Calculated properties

Compound, Symmetry, Method, Net magnetic moment [μB per atom]
TiNiSi, R3m, r2SCAN, 0.00
LiLuO2, Pmmn, PBE0, 0.00
W2RuB, Cmcm, r2SCAN, 0.00
Rb2La3AsS4, R-3m, r2SCAN+rVV10, 0.00
CrTcF7, Cmmm, r2SCAN+U, 0.00
LiAgSnF6, P-31c, r2SCAN, 0.00
La4Cu2Fe2O11, Pm, r2SCAN+rVV10, 0.00
NbNCl2, Cmcm, r2SCAN+U+rVV10, 0.00